{"compound": "tin disulfide", "space_group": "#227", "method": "HSEsol", "calculated energy band gap [eV]": 1.97, "lab value": "SnS2 (berndtite, P-3m1): band gap = 2.1 eV"}
{"compound": "skutterudite cobalt triantimonide", "system": "+1.5% strain along the [111] axis, no transverse cell relaxation", "method": "r²SCAN", "nearest-neighbor distance averaged over all atoms [Å]": 2.533, "minimum distance from Sb to its nearest neighbors [Å]": 2.531, "maximum first-shell bond length around antimony [Å]": 2.547}